Computed values

1. alpha-quartz SiO2 (space group P3221), Ir on Si's site, charge 0, spin 3/2, about C1 symmetry, nucleus: O with 2 Si at 1.60 to 1.61 Å, 4.1 Å from the atom with the most spin: PBEsol on HSE06 geometries isotropic hyperfine interaction with the oxygen-17 nucleus -1.09 MHz, ¹⁷O dipolar hyperfine coupling T (A∥ = a_iso + 2T) -0.96 MHz, ¹⁷O quadrupole coupling constant -4.93 MHz, net spin within the atom's Voronoi cell 0.017 electrons
2. corundum (alumina), (O(i)–O(i)) defect complex, charge -1, spin 1/2, about C1 symmetry, nucleus: O with 4 Al at 1.83 to 1.99 Å, 2.29 Å from the atom with the most spin: PBEsol on HSE06 geometries (remark: this charge is never the stable one) isotropic hyperfine interaction with the oxygen-17 nucleus -10.4 MHz, ¹⁷O dipolar hyperfine coupling T (A∥ = a_iso + 2T) -3.65 MHz, ¹⁷O quadrupole coupling constant 2.29 MHz, net spin within the atom's Voronoi cell 0.020 electrons